Computed values

r²SCAN run on Ti8C2N in C2/m, Ag in dilute solid solution finished: silver heat of solution = 2.11 eV, silver solution energy E_sol at saturation = 2.24 eV, Ag-induced volume change per dopant atom = 0.2 Å3
r²SCAN run on Ti3N in R-3c, Ag in dilute solid solution finished: silver heat of solution = 2.45 eV, silver solution energy E_sol at saturation = 2.59 eV, Ag-induced volume change per dopant atom = 1.0 Å3
r²SCAN run on Nb2B3 in Cmcm, dilute Ag solute finished: silver heat of solution = 2.59 eV, silver solution energy E_sol at saturation = 2.59 eV, Ag-induced volume change per dopant atom = 0.9 Å3
r²SCAN run on Ti6CN in P-31c, Ag in dilute solid solution finished: silver heat of solution = 2.12 eV, silver solution energy E_sol at saturation = 2.25 eV, Ag-induced volume change per dopant atom = -0.2 Å3
r²SCAN run on FeCo4Ga in C2/m, Ag in dilute solid solution finished: silver heat of solution = 1.17 eV, silver solution energy E_sol at saturation = 1.17 eV, Ag-induced volume change per dopant atom = 4.4 Å3
r²SCAN run on TaV2C2 in R-3m, Ag in dilute solid solution finished: silver heat of solution = 3.03 eV, silver solution energy E_sol at saturation = 3.03 eV, Ag-induced volume change per dopant atom = 12.0 Å3